Computed values

At the BLYP level, rock-salt MgS (001) in Fm$\bar{3}$m (12.9 Å thick layer) shows a specific surface energy of 0.32 J/m^2.
At the DFT (PBE) level, TiSi (010) in Cmmm (12.3 Å thick layer) (remark: doubtful: it includes the strain energy of another functional's geometry) shows a specific surface energy of 1.11 J/m^2.
According to optB88-vdW, ordered Sc$_{0.75}$In$_{0.25}$N (11$\bar{2}$0) in R$\bar{3}$m (8.1 Å thick layer) (remark: doubtful: it includes the strain energy of another functional's geometry) has a specific surface energy of 2.63 J/m^2.
At the r²SCAN+D3(BJ)-ATM level, L10 PdPt (101) (13.5 Å thick layer) shows a specific surface energy of 1.89 J/m^2.
At the DFT (PBE) level, InBP$_2$ (11$\bar{2}$0) in R3m (3.6 Å thick layer) (remark: doubtful: it includes the strain energy of another functional's geometry) shows a specific surface energy of 0.14 J/m^2.
At the r2SCAN meta-GGA level, YSc$_2$InAlN$_5$ (010) in Imm2 (6.9 Å thick layer) shows a specific surface energy of 1.05 J/m^2.
At the DFT (PBEsol) level, beta-NiAl (110) (16.2 Å thick layer) shows a specific surface energy of 1.85 J/m^2.
At the SevenNet-l3i5 (machine-learned potential) level, MnNiTe$_2$ (11$\bar{2}$0) in R$\bar{3}$m (5.7 Å thick layer) shows a specific surface energy of 0.62 J/m^2.
At the DFT-LDA level, tetragonal rutile VO$_2$ (100) (13.6 Å thick layer) shows a specific surface energy of 1.00 J/m^2.
At the DFT (PBE) level, 2H-CuGaO$_2$ (11$\bar{2}$0) (6.0 Å thick layer) shows a specific surface energy of 0.80 J/m^2.
At the SevenNet-l3i5 (machine-learned potential) level, TiMoSi$_2$ (100) in Pmn2$_1$ (7.9 Å thick layer) shows a specific surface energy of 1.58 J/m^2.
At the PW91 level, the (110) surface of zinc-blende MgSe in F-43m (8.4 Å film) (remark: doubtful: it includes the strain energy of another functional's geometry) shows a specific surface energy of 0.45 J/m^2.
At the DFT (PBE) level, orthorhombic Ti$_3$Sn (001) (4.7 Å thick layer) shows a specific surface energy of 1.51 J/m^2.
At the PW91 level, ordered Mg$_{0.25}$Cd$_{0.5}$Zn$_{0.25}$S (11$\bar{2}$0) in P3m1 (4.0 Å thick layer) (remark: doubtful: it includes the strain energy of another functional's geometry) shows a specific surface energy of 0.36 J/m^2.
At the PET-MAD-S 1.6 (machine-learned potential) level, chalcostibite CuSbS$_2$ (010) (7.7 Å thick layer) shows a specific surface energy of 0.29 J/m^2.
According to MACE-MPA-0 (machine-learned potential), B20 RuGe (001) (7.2 Å thick layer) has a specific surface energy of 1.64 J/m^2.
According to DFT (PBE), ordered PbS$_{0.6}$Se$_{0.4}$ (100) in Imm2 (6.4 Å thick layer) has a specific surface energy of 0.41 J/m^2.
According to MACE-MPA-0 (machine-learned potential), La$_2$O$_2$Se (11$\bar{2}$0) in P$\bar{3}$m1 (6.1 Å thick layer) has a specific surface energy of 0.83 J/m^2.
According to DFT (PBE), NiAl$_4$ (110) in I4/m (8.6 Å thick layer) has a specific surface energy of 0.69 J/m^2.
At the PET-MAD-S 1.6 (machine-learned potential) level, GaSb (100) in I$\bar{4}$m2 (16.4 Å thick layer) shows a specific surface energy of 0.42 J/m^2.
At the SevenNet-l3i5 (machine-learned potential) level, sphalerite-type CdSe (110) (8.6 Å thick layer) shows a specific surface energy of 0.27 J/m^2.
At the DFT (PBEsol) level, ordered Mg$_{0.5}$Cd$_{0.5}$S$_{0.5}$Se$_{0.5}$ (11$\bar{2}$0) in P3m1 (6.3 Å thick layer) shows a specific surface energy of 0.46 J/m^2.
At the DFT (PBEsol) level, VCoCu (010) in Imm2 (10.5 Å thick layer) shows a specific surface energy of 3.10 J/m^2.
According to revPBE, IrCoNiSi$_6$ (100) in I4mm (7.7 Å thick layer) (remark: doubtful: it includes the strain energy of another functional's geometry) has a specific surface energy of 1.32 J/m^2.
According to DFT (PBE), rock-salt SrTe (110) in Fm$\bar{3}$m (4.8 Å thick layer) has a specific surface energy of 0.46 J/m^2.
At the r2SCAN meta-GGA level, the (001) surface of IrCoGeSi in P21 (14.3 Å film) (remark: doubtful: it includes the strain energy of another functional's geometry) shows a specific surface energy of 1.56 J/m^2.
According to DFT-LDA, the (0001) surface of α-Ga2O3 in R-3c (9.0 Å film) (remark: doubtful: it includes the strain energy of another functional's geometry) has a specific surface energy of 1.26 J/m^2.
At the DFT (PBE) level, the (11-20) surface of CaAl2PbSi in P3m1 (6.5 Å film) shows a specific surface energy of 0.59 J/m^2.
At the DFT (PBEsol) level, Bi$_2$O$_2$Se (101) in I4/mmm (11.2 Å thick layer) (remark: doubtful: it includes the strain energy of another functional's geometry) shows a specific surface energy of 0.50 J/m^2.
At the MEAM (force field) level, hexagonal close-packed Ir (11$\bar{2}$0) (6.9 Å thick layer) shows a specific surface energy of 2.97 J/m^2.
At the DFT-LDA level, AuZr$_2$ (001) in I4/mmm (5.7 Å thick layer) shows a specific surface energy of 2.43 J/m^2.
At the DFT-LDA level, ordered Ga$_{0.4}$Al$_{0.6}$As (11$\bar{2}$0) in R3m (8.1 Å thick layer) (remark: doubtful: it includes the strain energy of another functional's geometry) shows a specific surface energy of 0.86 J/m^2.